gas-phase reaction SiF3(NHMe) → SiF3 + NHMe | a collision-limit estimate on CCSD(T)//PBE0-D3(BJ) (remark: not checked against measurements) | log10(k∞,max/s⁻¹) at 200 °C: -33.2 | log10(k∞,max/s⁻¹) at 300 °C: -24.1 | log10(k∞,max/s⁻¹) at 400 °C: -17.8
product complex of the gas-phase reaction Al(CH3CH(CH3)O)(CH3)2 + HOSiH2OSiH2OH → Al(OSiH2OSiH2OH)(CH3)2 + CH3CH(CH3)OH, singlet; second reactant: a molecular model of a pair of neighbouring silanols; surface modeled: silica | PBE0-D3(BJ)//ωB97X-D3(BJ) (remark: not checked against measurements) | enthalpy minus the summed enthalpies of the isolated reactants, all at 298 K: -160.5 kJ mol⁻¹
Cu(111) (clean) vs. a-SiO₂ (4.1 OH nm⁻²), initial uptake of methoxo(methyl)bis(methylcyclopentadienyl)hafnium after the inhibitor acetic acid (100 Pa; a layer with a one-molecule gap in each cell wherever it stays), gas-phase precursor at a pressure of 10 Pa | transition-state theory on rev-vdW-DF2//r2SCAN+rVV10 (no better than guessing on published processes) (remark: this method missed its lab check on sticking probabilities; first steps on ideal surfaces, not a film's selectivity; one patch of a glass that a learned potential made; the reference surface relaxed to a lower form; the slab has a lower form; this approach missed its lab check on selectivity; uptake on Cu(111) is rough) | log10 of the uptake selectivity for Cu(111) over SiO₂ (ratio of rates) at 150 °C: -11.0
pristine TiN(100), ordered monolayer of the thiol C12H26S (R-SH → RS* + ½ H2, R = dodecyl), 2-molecule cell, 3.2 molecules/nm² | rev-vdW-DF2 (remark: this kind of calculation missed its lab check; such changes were mostly too negative) | work function change upon coating: 0.84 eV
Ru substituted at the Ta position in non-crystalline Ni₅₀Ta₅₀, averaged over sites | r²SCAN (remark: not checked against measurements; a learned potential made the glass; only 2 sites gave a value) | substitution energy relative to bulk Ru and bulk Ta: -0.57 eV
an O vacancy holding one H in amorphous InGaZnO4 of low density (5.53 g/cm³), Fermi level at the conduction band minimum, against ½O2 and ½H2 | HISS (remark: a learned potential made the glass; not checked against measurements) | root-mean-square deviation of the formation energy from its site average, charge +1: 0.42 eV
diffusion of the Si vacancy along the coincidence interface of C54 TiSi2(001) with two sheets of graphene, matched at 1:4 surface cells, rotated by 0.1°, graphene strained by -2.8% and -3.4%, with a the shortest axis and c the longest | rev-vdW-DF2 (remark: the same calculation in r2SCAN missed its lab check; an idealized interface) | ΔEm ([110]): 1.05 eV | migration barrier in the plane, perpendicular to [110]: 1.05 eV | lowest-direction migration energy relative to bulk: 0.69 eV | migration barrier in the easiest direction minus the bulk's, plus the segregation energy: -1.07 eV
NH₃-assisted Ge-Si hydrolysis step in aqueous etching of SiGe (modeled by the GeH₂(SiH₃)-SiH₃ cluster), with 3 extra water molecules treated explicitly, 1 mol L⁻¹ etchant, direct pathway involving no adduct | ωB97M-V/C-PCM//B3LYP-D4 (remark: this method missed its lab check; the change with temperature is unreliable; ωB97M-V's barriers for Ge and SiGe are far above those from measured etch rates) | decadic logarithm of the Eyring–Polanyi rate per bond in s⁻¹ at 80 °C with etchant at 1 mol dm⁻³: -12.5
gaseous ReI3, name: rhenium triiodide | ωB97M-V//ωB97X-D3(BJ) | multiplicity of the electronic ground state: 5
S substituting for Si at the Σ9 (221)[1-10] symmetric tilt grain boundary in fluorite CoSi2, solute replacing Si at 2.0 Å from the GB plane, coverage of 1 atom per 1.27 nm² | r²SCAN (remark: not checked against measurements) | energy of the segregated solute minus that of the solute on a substitutional site in bulk CoSi₂: -0.66 eV
Ir(CH₂CHCH₂)* on Ir(211) | r2SCAN+rVV10//rev-vdW-DF2 (remark: the same calculation in rev-vdW-DF2 missed its lab check) | formation energy relative to Ir(s), CH₄(g) and H₂(g): 1.59 eV
4H-SiC (P63mc) with Sn on 6.25% of the Si sites (3.0×10²¹ cm⁻³), periodic array of neutral dopants, site beside 4 C (hexagonal), at the undoped r2SCAN lattice, site symmetry 3m, no spin-orbit coupling | TASK on r2SCAN geometries (remark: not checked against measurements; another form is close in energy, and other methods may prefer it) | zone-folding-corrected conduction-band group velocity relative to the undoped band's, at the Fermi level that one electron per dopant would give: 0.94 | spectral weight of the unfolded conduction band at the hypothetical EF for n = N_dopant: 93 % | tin admixture in the conduction band at the level reached if each dopant gave one electron: 3.9 % | projection of the pristine host conduction band onto the atom the dopant replaces, at the Fermi energy assuming one electron per dopant: 4.6 %
isolated system of one neutral hydrogen atom and one neutral lanthanum atom, lowest state found, impact parameter b = 0, vs. Ecm | scalar-relativistic PBE0 (remark: not checked against measurements) | classical turning point at 1 eV: 1.345 Å | classical turning point at 3 eV: 1.244 Å | classical turning point at 10 eV: 1.048 Å | classical turning point at 30 eV: 0.825 Å | classical turning point at 100 eV: 0.574 Å | classical turning point at 300 eV: 0.3727 Å
reaction Ni(acac)* + H* → Ni* + Hacac* on Ni(111), Hacac: acetylacetone (enol), acac: acetylacetonate | r2SCAN+rVV10//rev-vdW-DF2 (remark: the same calculation in rev-vdW-DF2 missed its lab check; the saddle is only one stage's, and another may be higher; DFT didn't follow the whole path) | energy barrier measured from the isolated adsorbed reactants: 1.36 eV
GaN (0001) growth surface, 2×2, with N adatoms and H surface coverage, neutral Be atom on Ga's site, 1.05 nm² surface cell | r2SCAN+rVV10 (remark: this method missed its lab check; may include the trapping of the dopant's carrier; the polar slab has an unscreened field) | segregation energy from the fifth atomic layer to the top atomic layer (a covered site) (negative if favourable): -0.06 eV
SiO₂(101) (α-cristobalite, single SiOH: 4.9 nm⁻²), C atom (in C9H24N3Zr; bonded to 2 H, N and C; one of 3 alike) of the adsorbed product of the step O-H* + Zr(NEtMe)4 → O-Zr(NEtMe)3* + HNEtMe, θ = 0.61 nm⁻² | PBEsol ΔSCF on r2SCAN+rVV10 geometries (remark: its lab check passed, but had no case like this; the product may have lower forms) | binding energy Eb of the carbon 1s level with respect to the vacuum level of the surface without adsorbates (calibrated to one measured line): 290.86 eV
isolated system of one neutral vanadium atom and one neutral strontium atom, lowest-energy electronic solution found, vs. two non-interacting atoms | scalar-relativistic MP2 (remark: not checked against measurements; less sure, as one determinant describes the pair poorly) | potential energy of interaction with the atoms 1.3 Å apart: 33.46 eV | potential energy of interaction with the atoms 1.8 Å apart: 4.404 eV | potential energy of interaction with the atoms 2 Å apart: 2.093 eV | potential energy of interaction with the atoms 2.2 Å apart: 1.328 eV | potential energy of interaction with the atoms 2.6 Å apart: 1.097 eV
hydroxylated m-ZrO₂(1̄11) with 4.5 × 10¹⁴ bridging OH/cm², reaction [C6H6N]* + Ru(EtCp)2 → EtCp* + [C6H6N]Ru(EtCp)* (Ru(EtCp)2 = bis(ethylcyclopentadienyl)ruthenium) at a full inhibitor layer of aniline (bound by aniline + OH* → C6H6N* + H2O; 2.3 per nm²), 1.33 nm² slab cell, gas phase at 10 Pa | transition-state theory on rev-vdW-DF2//r2SCAN+rVV10 (remark: not checked against measurements; from a constrained structure, not a true saddle; the product can fall back, so it assumes a further step that takes 1 s; with estimated vibrations) | log10 of the site-normalized net reaction rate in s⁻¹ at 150 °C, with competing channels neglected: -27.6 | log10 of the site-normalized net reaction rate in s⁻¹ at 250 °C, with competing channels neglected: -25.2 | log10 of the site-normalized net reaction rate in s⁻¹ at 350 °C, with competing channels neglected: -23.5
isolated Cu adatom on Cu(111) with 0.25 ML N | r2SCAN+rVV10 (remark: not checked against measurements; the added element's arrangement is assumed) | adatom migration barrier for hopping in the most favourable direction: 0.890 eV
the gas-phase dissociation ZrCl4(NH3) → ZrCl4 + NH3 | B2GP-PLYP-D3(BJ)//ωB97X-D3(BJ) (remark: not checked against measurements) | dissociation energy at 0 K: 0.96 eV
CH₃C(C)C(a) → CH₃CC(a) + C(a) on the rhodium (111) surface | harmonic transition-state theory on RPBE//rev-vdW-DF2 | log10 of the forward rate coefficient in s⁻¹ at 200 °C: 2.4 | log10 of the forward rate coefficient in s⁻¹ at 300 °C: 4.4 | log10 of the forward rate coefficient in s⁻¹ at 400 °C: 5.8 | log10(k_rev/s⁻¹) at 300 °C, per site at unit coverages: 4.6
chlorine-covered silicon (001)-2×1 surface with its in-plane lattice parameter changed by −3.0%, reaction SiCl2(g) + Cl* → SiCl3* (insertion in a surface bond) at a surface Si atom, 2.22 nm² surface cell | ωB97M-V//r2SCAN+rVV10 (remark: not checked against measurements) | activation barrier from the adsorbed state: 0.64 eV | ETS relative to separated reactants: 0.31 eV | Ea,rev: 1.57 eV | overall reaction barrier, maximum energy rise from any state to a subsequent state: 0.64 eV
MnP-type NiSi(010) / one sheet of h-BN / MnP-type NiSi(010) junction, stacking order bottom→top, 3:16:3 surface-cell matching, strains up to 2%, each layer's close-packed direction rotated by 10°, then 10°, relative to the one beneath, sheet aligned by its zigzag rows | r2SCAN+rVV10 (remark: the same calculation in r2SCAN missed its lab check; an idealized interface; a layer is distorted or partly rebuilt; a lower structure may exist) | work of adhesion (between the h-BN and the upper NiSi): 0.55 J/m²
MoOCl₄ bound to hydroxylated α-Al₂O₃(0001), areal density of bridging OH 15.3/nm², non-dissociative adsorption, θ = 0.73 nm⁻² | r2SCAN+rVV10 (remark: a bond of the surface opens) | net Bader charge of the adsorbate: -0.30 e | vacuum level shift upon adsorption: 1.40 eV